{"compound": "Cr4InAlC2", "space_group": "P-6m2, no. 187", "system": "(11-20) surface plane, thickness t = 4.3 Å", "method": "DFT-LDA", "density of states within about 0.2 eV of the Fermi level [states/eV per atom]": 0.695, "spin polarisation near the Fermi level [%]": 32.32, "largest spin moment on one atom [μB]": 1.736}
{"compound": "orthorhombic Cr2B", "system": "(010) surface plane, thickness t = 3.6 Å", "method": "r2SCAN meta-GGA", "density of states within about 0.2 eV of the Fermi level [states/eV per atom]": 0.867}
{"compound": "ScSbTe", "space_group": "Pnma, no. 62", "system": "(010) surface plane, thickness t = 4.0 Å", "method": "optB88-vdW", "density of states within about 0.2 eV of the Fermi level [states/eV per atom]": 1.018}
{"compound": "Ba3Au", "space_group": "R-3m, no. 166", "system": "(11-20) surface plane, thickness t = 9.2 Å", "method": "DFT-LDA", "density of states within about 0.2 eV of the Fermi level [states/eV per atom]": 0.960}
{"compound": "PdCu5", "space_group": "Cmmm, no. 65", "system": "(100) surface plane, thickness t = 7.3 Å", "method": "HSE06 hybrid DFT", "remark": "doubtful", "density of states within about 0.2 eV of the Fermi level [states/eV per atom]": 0.248}
{"compound": "CSi7", "space_group": "C2/m", "system": "(100) surface, 7.5 Å film", "method": "MS-B86bl", "density of states within about 0.2 eV of the Fermi level [states/eV per atom]": 0.315}
{"compound": "Zr4GaSnC2", "space_group": "P-6m2", "system": "(11-20) surface, 6.6 Å film", "method": "DFT-LDA", "density of states within about 0.2 eV of the Fermi level [states/eV per atom]": 0.699}
{"compound": "Pd3Se4", "space_group": "C2/m", "system": "(001) surface, 11.1 Å film", "method": "r2SCAN meta-GGA", "density of states within about 0.2 eV of the Fermi level [states/eV per atom]": 0.535}
{"compound": "HfTa5Mo4", "space_group": "P4/mmm, no. 123", "system": "(101) surface plane, thickness t = 9.5 Å", "method": "HISS", "density of states within about 0.2 eV of the Fermi level [states/eV per atom]": 0.711}
{"compound": "NiAl2", "space_group": "I4/mmm, no. 139", "system": "(100) surface plane, thickness t = 4.0 Å", "method": "DFT-LDA", "density of states within about 0.2 eV of the Fermi level [states/eV per atom]": 0.620}
{"compound": "CaPd2In7", "space_group": "I4/mmm, no. 139", "method": "r2SCAN+SOC", "density of states within about 0.2 eV of the Fermi level [states/eV per atom]": 0.339}
{"compound": "La2YSb2", "space_group": "P4/mbm", "method": "HSE06 hybrid DFT", "density of states within about 0.2 eV of the Fermi level [states/eV per atom]": 0.836}
{"compound": "TaMoTe4", "space_group": "Pmn21, no. 31", "system": "nanosheet, 1 layer thick", "method": "MS-PBEl", "density of states within about 0.2 eV of the Fermi level [states/eV per atom]": 0.310}
{"compound": "GeSi3C3Sn", "space_group": "Amm2, no. 38", "method": "HISS", "density of states within about 0.2 eV of the Fermi level [states/eV per atom]": 0.050}
{"compound": "Y3Co2Zn", "space_group": "P4/mmm, no. 123", "system": "(110) surface plane, thickness t = 9.4 Å", "method": "DFT (PBEsol)", "density of states within about 0.2 eV of the Fermi level [states/eV per atom]": 0.901, "largest spin moment on one atom [μB]": 0.001}
{"compound": "Ba2SrZn", "space_group": "P4mm", "method": "DFT (PBEsol)", "density of states within about 0.2 eV of the Fermi level [states/eV per atom]": 1.255, "mean Fermi velocity [10⁵ m/s]": 3.064}
{"compound": "LaRuZn", "system": "(10-10)-oriented film, film thickness ~12 Å, plane indexed on the ordered lattice, Y replacing the outermost La atoms", "method": "r2SCAN meta-GGA", "density of states within about 0.2 eV of the Fermi level [states/eV per atom]": 0.625}
{"compound": "Ca2Pd6Sb", "space_group": "C2/m", "method": "DFT (PBEsol)", "density of states within about 0.2 eV of the Fermi level [states/eV per atom]": 0.467}
{"compound": "LaIrAs2", "space_group": "R-3m", "system": "(11-20) surface, 4.1 Å film", "method": "GAM", "density of states within about 0.2 eV of the Fermi level [states/eV per atom]": 0.962}
{"compound": "Sb4SeTe5", "space_group": "Imm2, no. 44", "system": "(100) surface plane, thickness t = 4.3 Å", "method": "SCAN+rVV10", "remark": "doubtful", "density of states within about 0.2 eV of the Fermi level [states/eV per atom]": 0.356}
{"compound": "ScZn2", "space_group": "P6/mmm", "system": "(11-20) surface, 4.3 Å film", "method": "r2SCAN meta-GGA", "density of states within about 0.2 eV of the Fermi level [states/eV per atom]": 1.029}
{"compound": "Fe2Sn13", "space_group": "P-1, no. 2", "system": "(100) surface plane, thickness t = 13.6 Å", "method": "N12", "density of states within about 0.2 eV of the Fermi level [states/eV per atom]": 0.498}
{"compound": "MoPt2Ge3", "space_group": "Pmc21, no. 26", "system": "(110) surface plane, thickness t = 10.1 Å", "method": "r2SCAN meta-GGA", "density of states within about 0.2 eV of the Fermi level [states/eV per atom]": 0.400}
{"compound": "ScNi2B2C", "space_group": "I4/mmm, no. 139", "system": "(100) surface plane, thickness t = 8.4 Å", "method": "r2SCAN+rVV10", "density of states within about 0.2 eV of the Fermi level [states/eV per atom]": 0.559}